Simulation summary

According to HSE06 on r2SCAN geometries, an O atom (bonded to 3 In; 3.34 Å from the defect) at an O vacancy (charge +2; the missing O was bonded to 2 In and 1 Ga; nearest metals Ga at 2.1 Å, In at 2.2 Å, In at 2.3 Å, In at 3.1 Å and Zn at 3.4 Å) in a-In–Ga–Zn–O with cation ratio In:Ga:Zn = 3:1:1 (remark: such values missed their lab check; a learned potential made the glass; the sign means little, as η is near 1) has a C_Q(¹⁷O) of 4.04 MHz. At the BEEF-vdW on rev-vdW-DF2 geometries level, an ordered monolayer of the thiol C2H6S (R-SH → RS* + ½ H2, R = ethyl) on unfunctionalized NiAl(110) (remark: this kind of calculation missed its lab check) shows a surface density that minimises the energy per molecule, of the two values 3.46 and 4.33 of 3.46 molecules/nm². At the r2SCAN ΔSCF on r2SCAN+rVV10 geometries level, an N atom (in C7H11HfN; bonded to 2 C and Hf, and to Zr of the surface) of the adsorbed product of the step O-H* + O-Hf(C5H5)(NMe2)2* → (O)2Hf(C5H5)(NMe2)* + HNMe2 (earlier: HfCp(NMe2)3 binds at O-H and loses NMe2 as HNMe2) on surface-hydroxylated m-ZrO$_2$(-111) (4.5 OH_br/nm²) (θ = 0.75 nm⁻²) (remark: not checked against measurements; the product may have lower forms) shows a nitrogen 1s core-electron binding-energy shift relative to N bonded to 2 C and Hf in gaseous HfCp(NMe2)3, averaged over 3 such atoms of -0.03 eV, a ground-state (initial-state) contribution to the N 1s binding-energy shift relative to N bonded to 2 C and Hf in gaseous HfCp(NMe2)3, averaged over 3 such atoms of 1.03 eV and a final-state contribution to the N 1s core-level shift vs. N bonded to 2 C and Hf in gas-phase HfCp(NMe2)3, averaged over 3 such atoms of -1.06 eV. According to PBEsol, the band of the O-H stretch of hydrogen-bonded OH bonded to Sn (one mode per cell) at the reacting site after the step O-SnMe3* + H2O → O-SnMe2(OH)* + CH4 (earlier: SnMe4 binds at O-H and loses Me as CH4) on a-InGaZnO$_4$ terminated by OH at an areal density of 6.9 nm⁻² (cell area 1.2 nm²) (remark: such values missed their lab check in r2SCAN+rVV10; one small patch, and a learned potential made the glass; another conformer than in r2SCAN+rVV10; the product may have lower forms) has an ω$_{harm}$ of 3070 cm-1. At the r2SCAN + T-matrix and Boltzmann transport level, Zn$_\text{i}$ in zinc-blende gallium antimonide [F-43m, no. 216] (uncharged defects, concentration 1×10^20 cm^-3) (remark: this method missed its lab check) shows a κ$_L$ (300 K, massless defect, IFC perturbation only) of 17.9 W m-1 K-1. According to PBE0-D3(BJ)//ωB97X-D3(BJ), the gas-phase dissociative electron attachment e⁻ + Pt(OH)(acac) → Pt(OH) + acac⁻ (acac: acetylacetonato) (remark: not checked against measurements) has a 0 K thermochemical threshold energy of 0.78 eV. At the LDA level, a bilayer of BiTeBr (Te-Bi-Br from the bottom) in AbC AcB stacking (sites lettered from the bottom, anions in capitals) (remark: not checked against measurements) shows a spacing of the atomic planes bounding the van der Waals gap of 2.931 Å, an electrostatic potential offset between vacuum plateaus (top minus bottom) of -1338.8 mV, an interlayer shear mode of rigid layers of 12.7 cm-1 and an interlayer breathing mode frequency in the rigid-layer approximation of 24.6 cm-1. At the HSE06 level, an O vacancy near an interface of the HfO$_2$/SiO$_2$/Si(001) stack (interface 3 (2nd SiO$_2$/HfO$_2$) + 2.8 Å into a-HfO$_2$, site with 4 bonded Hf) (remark: one site in one model; the defect moves or rebonds away from this site; a lower structure may be missing; this method missed its lab check; includes rebonding) shows a total mass-weighted displacement, +2/0 of 15.9 amu^½ Å. According to rev-vdW-DF2//r2SCAN+rVV10, the reaction Sr* + 2 F* + 2 CO(g) → Sr vacancy + SrF2(CO)2(g) at a top Sr atom (originally bonded to 7 F) on SrF$_2$(111) facet (1.29 nm² surface cell) (remark: not checked against measurements) has an energy of the overall reaction per atom removed of 5.60 eV. According to r2SCAN, iridium diffusion via vacancies in Ta$_2$C (tantalum hemicarbide) [P-3m1, no. 164] (occupying the Ta lattice site, associated with a missing Ta atom) (remark: not checked against measurements; activation energies built on it missed their lab check) has an in-plane migration barrier, (001) plane of 2.89 eV, an upper bound on the 3D migration barrier of 3.45 eV and an E$_{saddle}$,max (solute hops) − E$_{min}$ (solute–vacancy pair) of 2.80 eV. According to r2SCAN, a Ga atom (bonded to 4 O; to 5 O without the defect; 3.89 Å from the defect) at an O vacancy holding two H (charge 0; as two H on metals; the missing O was bonded to 2 In and 2 Ga; nearest metals Ga at 2.2 Å, In at 2.3 Å, In at 2.4 Å, Ga at 2.5 Å and In at 3.4 Å) in a-In–Ga–Zn–O with cation ratio In:Ga:Zn = 2:3:1 (remark: such values missed their lab check; a learned potential made the glass) has a quadrupole interaction constant C_Q of the ⁷¹Ga nucleus of 27.5 MHz and an EFG asymmetry parameter η of 0.33. At the r2SCAN molecular dynamics level, the recoil ejection of As from the surface of bare (110)-oriented In$_{0.5}$Ga$_{0.5}$As surface (As given 7.593 eV along the outward surface normal, 2 As-Ga and 1 As-In bonds to the rest of the surface, Δz = 0.18 Å below the highest atom, 1.46 nm² cell, 0 K, single run) shows a m(As) within the atomic spheres at t = 138.56 fs of 1.18 μB and a m(As) within the atomic spheres at t = 174.14 fs of 1.24 μB. At the HSE06-D3(BJ)//r2SCAN+rVV10 level, a neutral Si atom on Ga's site in clean GaP (110) facet (1.25 nm² surface cell) (remark: r2SCAN+rVV10 missed its lab check; its electronic state is in doubt) shows a segregation energy from the 6th layer to the outermost layer, negative when segregation is favoured of -0.86 eV, an E$_{seg}$(6→2), negative = favourable of -0.58 eV, a ΔE$_{seg}$(L6→L3), negative for favourable segregation of -0.39 eV and a segregation energy from layer 6 to layer 4, negative if favorable of -0.25 eV. At the HSE06-D3(BJ) level, the band of the Si-O stretch of OH bonded to Si (mixed with the bend of OH bonded to Si; motion of the slab's own bonds; 6 modes per cell) at the reacting site before the step O-H* + SiMe3(NMe2) → O-SiMe3* + HNMe2 on α-cristobalite SiO$_2$(101) with a single-silanol density of 4.9 nm⁻² (cell area 1.6 nm²) (remark: not checked against measurements) shows an IR band intensity per simulation cell (electric field along the surface normal) of 500 km/mol. According to r2SCAN+rVV10, the reaction N-SiH2Cl* + H → N-SiH2* + HCl (ligand's removal by a hydrogen atom; following N-H* + SiH2Cl2 → N-SiH2Cl* + HCl; the grafted Si is bonded to one NH of the surface) on β-Si$_3$N$_4$(0001) terminated with 6.0 NH$_2$ and 6.0 NH groups per nm² (1.50 nm² surface cell) (remark: not checked against measurements) has an adsorption energy before reaction (negative if bound) of -0.19 eV, an overall reaction energy, from separated reactants to separated products of 0.37 eV, a pre-desorption reaction energy, from separated reactants to adsorbed products of 0.24 eV and a product desorption energy of 0.14 eV. According to DD-PBE0 on r2SCAN geometries, an Ir atom inserted into amorphous HfAl$_2$O$_5$ (q = 0 e, averaged over the simulation cells) (remark: not checked against measurements; a learned potential made the glass; a lower path may be missing; the glass settles at the lowest site, which raises the barrier) has a migration barrier over 10 Å from the lowest-energy site of 2.64 eV. At the optB88-vdW//rev-vdW-DF2 level, the reaction SiHCl3* → SiHCl2* + Cl* on Co/Si-terminated CoSi(100) precovered with 20.5 Co per nm² (1.17 nm² cell) (remark: the same calculation in rev-vdW-DF2 missed its lab check on clean surfaces' barriers; it may split as it lands; further bonds break past the saddle) shows an E$_{TS}$ − E$_{IS}$, with the adsorbed reactant as initial state of 0.24 eV. According to rev-vdW-DF2, CH$_3$CHC/Rh(100) (remark: this method missed its lab check) has a formation energy (reference species: CH$_4$(g), H$_2$(g)) of 1.84 eV. At the r2SCAN on HSE06 geometries level, the Al$_\text{Zn}$–Cu$_\text{Zn}$ center in wurtzite zinc oxide (charge +1, spin 1/2, about Cs symmetry, nucleus: O with 1 Cu at 1.92 Å and 3 Zn at 1.99 Å, 1.92 Å from the atom with the most spin) (remark: in a test radical the isotropic part was over 25% off the all-electron value) shows a ¹⁷O isotropic hyperfine coupling constant of -40.5 MHz and a ¹⁷O dipolar hyperfine coupling T (A∥ = a$_{iso}$ + 2T) of -19.6 MHz. At the PBEsol level, perovskite BaZrO$_3$ with 4 Zr replaced by Hf in a supercell of 8 formula units (one special quasirandom structure relaxed to zero stress, space group P2/m, pseudocubic a ≤ b ≤ c) (remark: not checked against measurements; its symmetry isn't settled) shows a lattice constant a of 4.164 Å, a b of 4.164 Å, a length of lattice vector c of 4.176 Å, a volume per formula unit of 72.41 Å^3 and an average bond angle at the anions bridging octahedra of 174.4 °. According to HSE06, carbon substituting for oxygen near the interface of amorphous Al$_2$O$_3$ on amorphous InGaZn$_4$O$_7$ (6.6 Å from interface 1 on the amorphous InGaZn$_4$O$_7$ side) (remark: one site in one model; a metastable level; includes a wider rearrangement of the stack; this method missed its lab check) has a Fermi level above the amorphous InGaZn$_4$O$_7$ VBM at which charge states +3 and +2 have equal formation energy of 1.45 eV. At the r2SCAN+rVV10 level, the reaction Si-O + NH3 → Si-NH2 + H-O of one molecule with one Si-O bond in non-crystalline ZrSiO$_4$ (for cleavage of an individual 1.67 Å Si–O bond chosen for a low-lying transition state, target Si bearing 4 O, departing O shared by 1 Si and 2 Zr at 98° and 105° to that bond) (remark: a learned potential made the glass; other bonds change too) shows a ZPE correction to the energy of the reactant complex (relative to the isolated molecule and pristine glass) of 0.17 eV and a zero-point contribution to the energy of reaction (referenced to the isolated molecule and pristine glass) of 0.11 eV. According to r2SCAN ΔSCF, an O atom (neighbours Zn at 1.96 Å (which has 4 O), In at 2.03 Å (4 O), In at 2.07 Å (5 O)) in a-In–Ga–Zn–O with cation ratio In:Ga:Zn = 1:1:2 (defect-free quenched configuration #8) (remark: not checked against measurements; a learned potential made the glass) has an E$_B$(O 1s) − ⟨E$_B$(O 1s, defect-free film)⟩ of -0.31 eV. According to r2SCAN on HSE06 geometries, the Mg$_\text{Ga}$–Mn$_\text{Ga}$ center in wurtzite gallium nitride [P6$_3$mc, no. 186] (charge +1, spin 1, about Cs symmetry, nucleus: Ga with 4 N at 1.93 to 2.05 Å, 3.19 Å from the atom with the most spin) (remark: the isotropic part lacks core polarization; in a test radical the isotropic part was over 25% off the all-electron value) has a ⁶⁹Ga isotropic hyperfine coupling of 27.2 MHz and a Ga-69 dipolar hyperfine constant A$_{dip}$ (A∥ = A$_{iso}$ + 2A_dip) of 1.80 MHz.